Simulation summary

GGA-PBEsol predicts that RuCoAl2 (P4/mmm) has an average DOS within approximately ±0.4 eV of the Fermi level of 0.622 states/eV per atom.
revPBE gives Mo6GaAl (Pm-3) an average DOS within approximately ±0.4 eV of the Fermi level of 0.439 states/eV per atom.